| formula | symmetry | case | theory | remark | result |
|---|---|---|---|---|---|
| monoclinic dibarium magnesium disilicate | - | missing O atom (V_O), Wyck. 8f, x/a = 0.2, y/b = 0.16, z/c = 0.77 | r2SCAN with HSE06 band edges | further charges may be stable | E_ZPL (hole capture, initial charge 0) 3.13 eV |
| Ba2Hf3O8 | C2/m | Nb on Hf's site, site 4h at 0 0.26 0.5 | r2SCAN with HSE06 band edges | - | E_ZPL (hole capture, initial charge 0) 4.04 eV; reorganisation energy λ for hole capture by a centre of charge 0 1.25 eV; mean phonon energy E_ph for capture of a hole by the 0 charge state 65 meV; lower bound to the Huang-Rhys S factor for hole capture at a centre in charge state 0 19.2; classical hole capture barrier (q = 0) 1.56 eV; E_em (radiative h⁺ capture, initial charge 0) 2.79 eV |
| alumotantite (aluminium tantalate) | - | W on the Ta site (W_Ta) | r2SCAN with HSE06 band edges | - | E_ZPL (hole capture, initial charge 0) 3.71 eV |
| cubic boron monoarsenide | - | As-on-B antisite (As_B) | HSE06 | further charges may be stable | no-phonon line energy for electron trapping by the defect in charge state +2 1.04 eV; structural relaxation energy after a defect of charge +2 captures an electron 0.11 eV; avg. phonon energy (e⁻ capture at q = +2) 45 meV; photoluminescence peak energy for radiative recombination of a conduction-band electron with the defect in charge state +2 0.93 eV; emission FWHM at 300 K for electron capture in charge state +2 0.20 eV |
| monoclinic Ca2LaNbO6 | Pc, no. 7 | W on the Nb site (W_Nb) | r2SCAN with HSE06 band edges | - | E_ZPL (hole capture, initial charge 0) 4.08 eV |
| monoclinic Hf(HPO4)2·H2O | P2_1/c, no. 14 | missing H atom (V_H), crystallographic site 4e, x/a = 0.33, y/b = 0.77, z/c = 0.33 | r2SCAN+rVV10 with HSE06 band edges | - | no-phonon line energy for electron trapping by the defect in charge state 0 5.34 eV; structural relaxation energy after a defect of charge 0 captures an electron 1.53 eV; avg. phonon energy (e⁻ capture at q = 0) 113 meV; classical barrier for nonradiative electron capture in the 0 charge state 2.37 eV; photoluminescence peak energy for radiative recombination of a conduction-band electron with the defect in charge state 0 3.81 eV; emission FWHM at 300 K for electron capture in charge state 0 0.99 eV |
| triclinic Hf3ZrO8 | P-1, no. 2 | Mn on the Hf site (Mn_Hf), Wyckoff site 2i, x = 0.22, y = 0.21, z = 0.98 | r2SCAN with HSE06 band edges | further charges may be stable | no-phonon line energy for electron trapping by the defect in charge state 0 3.07 eV; structural relaxation energy after a defect of charge 0 captures an electron 1.19 eV; avg. phonon energy (e⁻ capture at q = 0) 70 meV; lower-bound Huang-Rhys factor for capture of an electron by the defect with charge 0 17.1; classical barrier for nonradiative electron capture in the 0 charge state 0.73 eV; photoluminescence peak energy for radiative recombination of a conduction-band electron with the defect in charge state 0 1.87 eV |
| monoclinic Ca2HfZrO6 | P2_1/c, no. 14 | Nb on the Zr site (Nb_Zr) | r2SCAN with HSE06 band edges | further charges may be stable | E_ZPL (hole capture, initial charge 0) 4.54 eV |
| cubic In8As7P | F-43m, no. 216 | missing In atom (V_In), crystallographic site 16e, x/a = 0.13, y/b = 0.13, z/c = 0.13 | r2SCAN+rVV10 with HSE06 band edges | - | E_ZPL (hole capture, initial charge +2) 0.28 eV; reorganisation energy λ for hole capture by a centre of charge +2 0.46 eV; mean phonon energy E_ph for capture of a hole by the +2 charge state 11 meV; lower bound to the Huang-Rhys S factor for hole capture at a centre in charge state +2 42.2; classical hole capture barrier (q = +2) 0.02 eV |
| monoclinic zirconium oxide | P2_1/c, no. 14 | Ta on the Zr site (Ta_Zr) | r2SCAN with HSE06 band edges | - | E_ZPL (hole capture, initial charge 0) 4.33 eV |
| zinc-blende GeSi | F-43m, no. 216 | S on the Ge site (S_Ge) | DD-RSH-CAM | further charges may be stable | E_ZPL (hole capture, initial charge 0) 0.64 eV; reorganisation energy λ for hole capture by a centre of charge 0 0.08 eV; E_em (radiative h⁺ capture, initial charge 0) 0.56 eV; PL band width W(300 K) for hole capture by the 0 state 0.15 eV |
| YSc5N6 | C2/m | Cr on Sc's site, site 4h at 0 0.17 0.5 | r2SCAN with HSE06 band edges | - | no-phonon line energy for electron trapping by the defect in charge state +1 0.79 eV; structural relaxation energy after a defect of charge +1 captures an electron 0.53 eV; avg. phonon energy (e⁻ capture at q = +1) 58 meV; lower-bound Huang-Rhys factor for capture of an electron by the defect with charge +1 9.1; classical barrier for nonradiative electron capture in the +1 charge state 0.03 eV |